Computed values

Crystal  Symmetry  System  Method  Remark  Result
CrOsO6  P4/mbm  +1% biaxial strain in the (001) plane, other dimensions held  r²SCAN  -  nearest-neighbor distance averaged over all atoms 1.833 angstrom; d_min(O–first shell) 1.817 angstrom; maximum distance from O to its first-shell neighbors 1.871 angstrom
zirconium(IV) silicate  P-421m  on the lattice of GeSiO4  PBEsol  -  nearest-neighbor distance averaged over all atoms 1.746 angstrom; mean Zr-site bond distance (CN = 6) 1.973 angstrom
In5GaS6  -  isolated sheet  PBEsol  -  nearest-neighbor distance averaged over all atoms 2.452 angstrom; z_max − z_min of the atomic positions 5.063 angstrom; unit-cell edge length a 6.576 angstrom; mean S-site bond distance (CN = 3) 2.487 angstrom
scheelite-type KO4I  -  -  PBE  doubtful  nearest-neighbor distance averaged over all atoms 1.978 angstrom
K2ZrWO6  P4/mmm  +4.5% shear strain between [110] and [001]  r²SCAN  -  nearest-neighbor distance averaged over all atoms 2.124 angstrom; d_min(O–first shell) 1.862 angstrom; maximum distance from O to its first-shell neighbors 2.017 angstrom
ordered Cd0.25Zn0.75O  Cm  +2% uniaxial strain along [100], other dimensions held  PBE  -  nearest-neighbor distance averaged over all atoms 2.039 angstrom; d_min(Zn–first shell) 1.991 angstrom; maximum distance from Zn to its first-shell neighbors 2.078 angstrom
LiFeS2  C2/m  +3% biaxial strain in the (001) plane, other dimensions held  PBEsol  -  nearest-neighbor distance averaged over all atoms 2.376 angstrom; d_min(S–first shell) 2.300 angstrom; maximum distance from S to its first-shell neighbors 2.605 angstrom
BiTe  P-3m1  -1.5% biaxial strain in the (0001) plane, other dimensions held  PBE+D3(BJ)  -  nearest-neighbor distance averaged over all atoms 3.078 angstrom; d_min(Te–first shell) 3.051 angstrom; maximum distance from Te to its first-shell neighbors 3.218 angstrom
Ga3Sb3N4As2  Cm  on the lattice of Ga3Al3N4As2  PBE  -  nearest-neighbor distance averaged over all atoms 2.030 angstrom; average first-shell bond length around the Sb site 2.183 angstrom
Ni3Au  R-3m  +1.5% shear strain between [1-100] and [11-20]  PBEsol  -  nearest-neighbor distance averaged over all atoms 2.466 angstrom; d_min(Ni–first shell) 2.414 angstrom; maximum distance from Ni to its first-shell neighbors 2.709 angstrom
ordered Y3Sc0.5In0.5N4  R-3m  -3% biaxial strain in the (10-10) plane, other dimensions held  PBEsol  -  nearest-neighbor distance averaged over all atoms 2.321 angstrom; d_min(Y–first shell) 2.319 angstrom; maximum distance from Y to its first-shell neighbors 2.399 angstrom
zinc germanium diarsenide  R3m  +1.8% shear strain between [1-100] and [0001]  r²SCAN  -  nearest-neighbor distance averaged over all atoms 2.421 angstrom; d_min(Zn–first shell) 2.386 angstrom; maximum distance from Zn to its first-shell neighbors 2.537 angstrom